{"compound": "ZnTe (F-43m) with N replacing 3.12% of the Te atoms (5.6×10²⁰ cm⁻³)", "system": "neutral dopant repeated periodically, cell clamped at the dopant-free r2SCAN+rVV10 lattice, SO coupling ignored", "method": "LAK on r²SCAN geometries", "remark": "not checked against measurements", "scattering potential of the dopant for valence band holes (product of cell volume and r.m.s. matrix element, wave vector change 0.52 Å⁻¹, 0.21 eV from the band edge) [eV Å³]": 67}
{"compound": "1.4×10²¹ cm⁻³ C-doped GaAlAs₂ (P-4m2 host, As-site dopant fraction 6.25%)", "system": "ordered alloy phase, periodic dopants in the neutral charge state, undoped r2SCAN lattice vectors, spin-orbit effects omitted", "method": "HSE06 on r²SCAN geometries", "remark": "not checked against measurements", "scattering potential of the dopant for valence band holes (product of cell volume and r.m.s. matrix element, wave vector change 0.78 Å⁻¹, 0.23 eV from the band edge) [eV Å³]": 63}
{"compound": "Si3Ge (P-4m2) with Al on 0.521% of the Si sites (1.9×10²⁰ cm⁻³)", "system": "ordered alloy, periodic array of neutral dopants, site beside 2 Si and 2 Ge, at the undoped r2SCAN lattice, site symmetry mm2, no spin-orbit coupling", "method": "r2SCAN", "remark": "not checked against measurements; another form is close in energy, and other methods may prefer it", "scattering potential of the dopant for valence band holes (product of cell volume and r.m.s. matrix element, wave vector change 0.40 Å⁻¹, 0.08 eV from the band edge) [eV Å³]": 210}
{"compound": "GaSb (F-43m) with Be replacing 1.56% of the Ga atoms (2.7×10²⁰ cm⁻³)", "system": "neutral dopant repeated periodically, cell clamped at the dopant-free r2SCAN+rVV10 lattice, SO coupling ignored", "method": "LAK on r²SCAN geometries", "remark": "not checked against measurements", "scattering potential of the dopant for valence band holes (product of cell volume and r.m.s. matrix element, wave vector change 0.45 Å⁻¹, 0.22 eV from the band edge) [eV Å³]": 26}
{"compound": "Ge-substituted AlAs (F-43m, As-site dopant fraction 6.25%, dopant concentration 1.4×10²¹ cm⁻³)", "system": "periodic neutral impurities, r2SCAN lattice of the undoped host, spin-orbit coupling neglected", "method": "HSE06 on r²SCAN geometries", "remark": "not checked against measurements", "scattering potential of the dopant for valence band holes (product of cell volume and r.m.s. matrix element, wave vector change 0.78 Å⁻¹, 0.18 eV from the band edge) [eV Å³]": 140}